First-principles data

Ti2CBi (P63/mmc)
functional: r²SCAN
volumetric mass density: 8.27 g/cc
E_coh: 5.43 eV per atom
density of states at the Fermi energy: 0.75 per eV per atom

(C2N2)(Cl2) (Immm)
functional: r²SCAN+D4
volumetric mass density: 1.50 g/cc

CmHfTaO6 (P-1)
functional: r²SCAN
volumetric mass density: 10.16 g/cc
signed distance to the hull of all other phases (positive above): 15 meV atom⁻¹
E_coh: 7.44 eV per atom

LiCuAl2Se4 (Pc)
functional: r²SCAN+rVV10
volumetric mass density: 4.14 g/cc
signed distance to the hull of all other phases (positive above): 9 meV atom⁻¹
E_coh: 3.99 eV per atom

Sc2HfCu2P4 (P-3m1), no spin
functional: r²SCAN
volumetric mass density: 5.62 g/cc
E_coh: 5.08 eV per atom
density of states at the Fermi energy: 0.26 per eV per atom

LiH2PO4·H2O (P2_1)
functional: r²SCAN+D4
volumetric mass density: 2.08 g/cc
signed distance to the hull of all other phases (positive above): 14 meV atom⁻¹

Li3B2Cl9 (C2)
functional: r²SCAN+rVV10
volumetric mass density: 2.04 g/cc
signed distance to the hull of all other phases (positive above): 80 meV atom⁻¹
E_coh: 3.59 eV per atom

BaHgSe2 (I4/mcm)
functional: r²SCAN+rVV10
volumetric mass density: 6.52 g/cc
signed distance to the hull of all other phases (positive above): 39 meV atom⁻¹
E_coh: 3.42 eV per atom

Cr4B6O15 (R3)
functional: r²SCAN+U
volumetric mass density: 3.23 g/cc
signed distance to the hull of all other phases (positive above): 42 meV atom⁻¹

NiFeS4 (P2_1/c)
functional: GGA-PBE
volumetric mass density: 4.78 g/cc
signed distance to the hull of all other phases (positive above): 44 meV atom⁻¹
E_coh: 4.02 eV per atom
density of states at the Fermi energy: 0.13 per eV per atom

KMnTe2 (I-4m2)
functional: r²SCANh
volumetric mass density: 4.23 g/cc

CsClF2 (I4/mcm)
functional: r²SCAN+rVV10
volumetric mass density: 3.84 g/cc
signed distance to the hull of all other phases (positive above): 38 meV atom⁻¹
E_coh: 2.86 eV per atom

Li3PtPb (R3m)
functional: r²SCAN
volumetric mass density: 8.36 g/cc
signed distance to the hull of all other phases (positive above): 21 meV atom⁻¹
E_coh: 3.12 eV per atom
density of states at the Fermi energy: 0.25 per eV per atom

K2CrO4 (Fd-3m)
functional: r²SCAN+U
volumetric mass density: 2.85 g/cc
signed distance to the hull of all other phases (positive above): 110 meV atom⁻¹
expt.: K2CrO4 (orthorhombic, Pnma): density 2.732 g/cm³ (291 K)

CuVF6 (P2_1/c)
functional: r²SCAN+U+rVV10
volumetric mass density: 4.05 g/cc
signed distance to the hull of all other phases (positive above): 57 meV atom⁻¹

Ta4OsC3 (P63/mmc)
functional: GGA-PBE
volumetric mass density: 15.60 g/cc
signed distance to the hull of all other phases (positive above): 64 meV atom⁻¹
E_coh: 8.56 eV per atom
density of states at the Fermi energy: 0.48 per eV per atom